First-principles data

We ran DFT (r2SCAN) on LaLuAg2Cu2Zn6 in Imm2 and found that its lattice constant a is 5.225 Å, its lattice constant b is 8.611 Å, its lattice constant c is 9.188 Å, its density is 8.428 g/cm³, its mean distance to the nearest neighbour is 2.643 Å and its shortest distance from Lu to its first shell of neighbours is 2.940 Å.

When wolframite-type ScTaO4 in P2/c (-2% uniaxial strain along [100]) is calculated with DFT (PBEsol), the calculated band gap is 4.07 eV.